Computed values

| Formula | Space group | Method | Elastic constant C44 [GPa] | Poisson's ratio (Hill average) | Longitudinal speed of sound in a polycrystal [km/s] | Transverse speed of sound in a polycrystal [km/s] | Elastic Debye temperature [K] |
|---|---|---|---|---|---|---|---|
| YbCuIn5 | P4/mmm | MACE-MPA-0 (machine-learned potential) | 18.57 | 0.316 | 3.025 | 1.569 | 181.4 |